According to DFT-r2SCAN, S in dilute solid solution in Ti$_2$SiN (P6$_3$/mmc, #194) has a heat of solution of S on N's site of 0.23 eV, a heat of solution of S on N's site at saturation of 2.33 eV and a change of volume by one atom of S on N's site of 11.5 Å³.